Simulation summary

We ran r2SCAN meta-GGA on Ru substituting for Si at the (113) twin boundary in C54 TiSi2 (2.79 solute atoms per nm², with a the shortest axis and c the longest) (remark: the solute changed the boundary's structure) and found that its minimum Ru-Si distance is 2.35 Å, its minimum Ru-Ti distance is 2.61 Å, its Bader partial charge on the Ru solute is -1.42 e and its segregation-induced normal expansion of the grain boundary, relative to the undecorated boundary is -0.03 Å.